First-principles data

DFT-r2SCAN predicts that Ru5Zr2SiB2 (P4/mbm) has a nearest-neighbour Ru–B distance of 2.21 Å, a nearest-neighbour Ru–Si distance of 2.56 Å and a nearest-neighbour Zr–B distance of 2.63 Å.

DFT-r2SCAN gives AuNbZr6 (I4/mmm) a nearest-neighbour Zr–Au distance of 2.94 Å, a nearest-neighbour Zr–Nb distance of 2.94 Å and a minimum Zr–Zr interatomic distance of 3.06 Å.

DFT-r2SCAN predicts that Ag2Ba2Na (P4/mbm) has a minimum Ag–Ag interatomic distance of 2.91 Å, a nearest-neighbour Ba–Ag distance of 3.48 Å and a nearest-neighbour Na–Ag distance of 3.58 Å.

DFT-r2SCAN predicts that CoPt3 (P-6m2) has a nearest-neighbour Co–Pt distance of 2.60 Å and a minimum Pt–Pt interatomic distance of 2.73 Å.

r2SCAN+U+rVV10 gives WTl2OF5 (I4mm) a nearest-neighbour W–O distance of 1.73 Å, a nearest-neighbour W–F distance of 1.97 Å and a nearest-neighbour Tl–F distance of 2.89 Å.

DFT-r2SCAN predicts that ZnYSi (P-6m2) has a nearest-neighbour Zn–Si distance of 2.36 Å and a nearest-neighbour Y–Si distance of 3.11 Å.

DFT-r2SCAN predicts that Cu14PdAs (Amm2) has a minimum Cu–Cu interatomic distance of 2.50 Å and a nearest-neighbour Pd–As distance of 2.55 Å.

r2SCAN+rVV10 predicts that GaPoBr (Pnnm) has a nearest-neighbour Ga–Br distance of 2.37 Å and a nearest-neighbour Ga–Po distance of 2.72 Å.

DFT-r2SCAN predicts that PbEu(OH)2Br2 (Cm) has a nearest-neighbour O–H distance of 0.97 Å, a nearest-neighbour Pb–O distance of 2.35 Å, a nearest-neighbour Eu–O distance of 2.48 Å and a nearest-neighbour H–Br distance of 2.84 Å.

r2SCAN+rVV10 gives K2Nd2US6 (C2/m) a nearest-neighbour U–S distance of 2.71 Å, a nearest-neighbour Nd–S distance of 2.83 Å and a nearest-neighbour K–S distance of 3.21 Å.

DFT-r2SCAN predicts that BiTlRb2O4 (I-4) has a nearest-neighbour Tl–O distance of 2.17 Å, a nearest-neighbour Bi–O distance of 2.21 Å and a nearest-neighbour Rb–O distance of 2.87 Å.

DFT-r2SCAN gives MnCo3Zn (Cmcm) a minimum Co–Co interatomic distance of 2.35 Å, a nearest-neighbour Mn–Co distance of 2.45 Å and a nearest-neighbour Co–Zn distance of 2.47 Å.

r2SCAN+rVV10 predicts that TlRbSe4 (Cm) has a minimum Se–Se interatomic distance of 2.39 Å, a nearest-neighbour Tl–Se distance of 3.13 Å and a nearest-neighbour Rb–Se distance of 3.50 Å.

DFT-r2SCAN gives filled skutterudite Fe4NdSb12 a nearest-neighbour Fe–Sb distance of 2.56 Å and a nearest-neighbour Nd–Sb distance of 3.41 Å.

r2SCAN+rVV10 predicts that CaRuF6 (C2/m) has a nearest-neighbour Ru–F distance of 1.88 Å and a nearest-neighbour Ca–F distance of 2.25 Å.

r2SCAN+rVV10 gives C6H6Au2N4Sn (C2/c) a nearest-neighbour C–H distance of 1.09 Å, a nearest-neighbour C–N distance of 1.16 Å, a nearest-neighbour Au–C distance of 1.97 Å and a nearest-neighbour Sn–C distance of 2.11 Å.